Simulation summary

LaAu₂ZnPb [P4/nmm] | MACE-MPA-0 (machine-learned potential) | softest optical mode frequency at q = 0 (negative if unstable): -44.45 cm^-1